Calculated properties

formula; system; functional; remark; result
IrH(PF₃)₄* dissociation to Ir(PF₃)₄* + H* on N/Ir(111) with 3.7 N atoms/nm²; lateral cell area: 1.61 nm²; r²SCAN+rVV10//rev-vdW-DF2; "the same calculation in rev-vdW-DF2 missed its lab check on clean surfaces' barriers; an adsorbed state may be short-lived; the barrier may be too low, as DFT didn't follow the whole path"; "reaction barrier measured from the adsorbed reactant 0.32 eV; reverse barrier height, E_b,rev, from products at infinite separation on the surface 1.19 eV"
H loss from adsorbed cyclopentadienyl to give cyclo[CCHCHCHCH]* and H* on Al-terminated NiAl(100); -; optB88-vdW//rev-vdW-DF2; "the same calculation in rev-vdW-DF2 missed its lab check; a much lower path may exist"; reaction barrier measured from the adsorbed reactant 1.63 eV
Cl loss from WOCl₄* to form WOCl₃* and Cl* on the Si-terminated (112) facet of tetragonal-phase WSi₂ already carrying 14.5 Si adatoms per nm²; lateral cell area: 1.24 nm²; rev-vdW-DF2; "this method missed its lab check on clean surfaces' barriers; the surface itself rearranges; the layer rearranges into a lower form than its reference; the search may have missed a lower arrangement of the layer; the barrier may be too low, as DFT didn't follow the whole path"; "reaction barrier measured from the adsorbed reactant 0.05 eV; reverse barrier height, E_b,rev, from products at infinite separation on the surface 1.22 eV"
elementary step HCOOH* ⟶ COOH* + H* on a Ru(101̄5) surface precovered with 2,4-dimethylpentadienyl (C7H11) at 1.2 nm⁻²; 1.69 nm² cell, dmpd: 2,4-dimethylpentadienyl; RPBE//rev-vdW-DF2; -; "reaction barrier measured from the adsorbed reactant 0.24 eV; reverse barrier height, E_b,rev, from products at infinite separation on the surface 0.83 eV"
reaction Mo((CH₃)₃CN)2(N(CH₃)₂)2* → Mo((CH₃)₃CN)2(N(CH₃)₂)* + N(CH₃)₂* on Mo(321) precovered with 7.8 H per nm²; lateral cell area: 1.67 nm²; rev-vdW-DF2; "this method missed its lab check on clean surfaces' barriers; the barrier may be far too high, as the path may not begin at the reactant's lowest pose; the saddle has no imaginary mode on a rigid slab"; "reaction barrier measured from the adsorbed reactant 0.38 eV; transition-state level on the energy profile, with the gas-phase reactant as zero -3.74 eV; transition-state energy relative to that on the clean surface, both referenced to the gas phase 0.69 eV"
Si₃H₈* → SiH₃SiH₂* + SiH₃* on the (110) face of CsCl-type RuSi, Ru/Si-terminated, with an Si precoverage of 14.4 per nm²; lateral cell area: 0.97 nm²; rev-vdW-DF2; this method missed its lab check on clean surfaces' barriers; "reaction barrier measured from the adsorbed reactant 1.09 eV; transition-state level on the energy profile, with the gas-phase reactant as zero 0.55 eV"
the reaction SiHCl3* → SiHCl2* + Cl* on Co/Si-terminated CoSi(100) precovered with 0.6 iPr-dad per nm²; 1.56 nm² cell, iPr-dad: 1,4-diisopropyl-1,4-diazabutadiene; RPBE//rev-vdW-DF2; -; "reaction barrier measured from the adsorbed reactant 0.59 eV; reverse barrier height, E_b,rev, from products at infinite separation on the surface 0.60 eV; transition-state level on the energy profile, with the gas-phase reactant as zero 0.01 eV"
the reaction CH3CH* → CH3* + CH* on Si/Ti-terminated Ti5Si3(0001); -; optB88-vdW//rev-vdW-DF2; "the same calculation in rev-vdW-DF2 missed its lab check; the program warned about an electronic state"; reaction barrier measured from the adsorbed reactant 1.18 eV